First-principles data

NaCaScF₆ in P3, no. 143 | PET-MAD-S 1.6 (machine-learned potential) (remark: without LO-TO splitting) | highest Γ-point phonon frequency 463 1/cm
Zr6WPt in I4/mmm, -2.4% uniaxial strain along [110], other dimensions held | PET-MAD-S 1.6 (machine-learned potential) (remark: without LO-TO splitting) | highest Γ-point phonon frequency 204 1/cm